{"formula": "LaMgSb", "sg": "P4/nmm", "xc": "r2SCAN", "ΔEf [eV atom⁻¹]": -0.81}
{"formula": "VWP2", "sg": "P63/mmc", "xc": "r2SCAN", "shear modulus μ [GPa]": 149.6, "Young's modulus of elasticity [GPa]": 364}
{"formula": "Rb2KTlF6", "sg": "Fm-3m", "xc": "r²SCAN0", "calculated smallest valence-to-conduction band separation at the same k-point [eV]": 7.33, "ρ_calc [g cm⁻³]": 4.46, "energy above the convex hull of competing phases [meV atom⁻¹]": 27}
{"formula": "SrMn2Si2", "sg": "I4/mmm", "xc": "r2SCAN", "net magnetization [Bohr magnetons per atom]": 0.00}
{"formula": "BaAg4TeSe2", "sg": "Cmcm", "xc": "r²SCAN+rVV10", "ΔEf [eV atom⁻¹]": -0.66}
{"formula": "ScOs4B4", "sg": "F-43m", "case": "nonmagnetic calculation", "xc": "PBE", "average volume per atom [A^3/atom]": 12.1}
{"formula": "Bi2Sn2Se2S3", "sg": "Pnma", "case": "nonmagnetic calculation", "xc": "r²SCAN+rVV10", "average volume per atom [A^3/atom]": 26.3}
{"formula": "TbErCl6", "sg": "P-3", "xc": "r2SCAN", "average volume per atom [A^3/atom]": 24.1}
{"formula": "Rb5IO6", "sg": "Cm", "xc": "r2SCAN", "ρ_calc [g cm⁻³]": 4.59, "energy above the convex hull of competing phases [meV atom⁻¹]": -81, "cohesive energy [eV atom⁻¹]": 3.13}
{"formula": "ZnMn4O5", "sg": "I-4m2", "xc": "r²SCAN+U", "ρ_calc [g cm⁻³]": 4.69, "energy above the convex hull of competing phases [meV atom⁻¹]": 10}
{"formula": "CsAgO", "sg": "Cmcm", "xc": "r²SCAN+rVV10", "net magnetization [Bohr magnetons per atom]": 0.00}
{"formula": "MgCoB", "sg": "P4/nmm", "xc": "PBEsol", "average volume per atom [A^3/atom]": 11.4}
{"formula": "MnTi3N4", "sg": "I4/mmm", "xc": "r2SCAN", "ρ_calc [g cm⁻³]": 5.57, "cohesive energy [eV atom⁻¹]": 6.15, "density of states at the Fermi level [per eV per atom]": 0.39}
{"formula": "Cr2C", "sg": "Pnnm", "xc": "PBE", "bulk modulus [GPa]": 278}
{"formula": "GdC4", "sg": "C2/m", "xc": "r2SCAN", "ρ_calc [g cm⁻³]": 5.88, "cohesive energy [eV atom⁻¹]": 7.05, "density of states at the Fermi level [per eV per atom]": 0.26}
{"formula": "CaY2O4", "sg": "Fd-3m", "xc": "PBE", "net magnetization [Bohr magnetons per atom]": 0.00}